First-principles data

When BaLaPd2P2 (P-3m1) is calculated with r2SCAN+SOC, the computed band gap is 0.0 eV. We ran HSE06 on Ta5Nb3AlGaGe2 (P1) and found that its energy of formation is -0.4 eV per atom. We ran r2SCAN on Zr5NbC2N4 (P-6m2) and found that its energy of formation is -1.4 eV per atom. When MgAlB4 (P6/mmm) (2 + 2 superlattice) is calculated with PBEsol, the density is 2.940 g/cm³, the mean distance to the nearest neighbour is 1.960 Å, the lattice constant a is 3.028 Å, the lattice constant c is 13.45 Å, the mean distance from Mg to its 12 nearest neighbours is 2.485 Å and the mean distance from Al to its 12 nearest neighbours is 2.368 Å. We ran r2SCAN+SOC on Pt2PdAl (Fmmm) and found that its computed band gap is 0.0 eV. When Pt2CoAl3 (P4/mmm) (+0.75% uniaxial strain along [110]) is calculated with HISS, the volume is 13 Å³ per atom. When Ca3Mg3Zn2 (P-62m) is calculated with PBEsol, the density of states within about 0.2 eV of the Fermi level is 0.731 states/eV per atom. When Sr2SnO3F2 (P4/nmm) is calculated with r2SCAN, the energy of formation is -3.0 eV per atom. We ran PBEsol on ZrGeO4 (I41/amd) and found that its energy of formation is -2.6 eV per atom. When Fe2Co3Mn (P4mm) is calculated with PBEsol (remark: doubtful), the net moment is 0.9 μB per atom. We ran HSE12 on Cs2SrCdBi2 (P-4m2) (on the lattice of Cs2SrMgBi2) and found that its lowest optical phonon at the zone centre (negative if imaginary) is 38.46 cm⁻¹. We ran HSE06 on scheelite CaWO4 (-1.5% uniaxial strain along [001]) and found that its computed smallest direct gap is 5.822 eV, its energy relative to the unstrained cell is 1.016 meV/atom and its uniaxial stress, positive in tension is -1.668 GPa.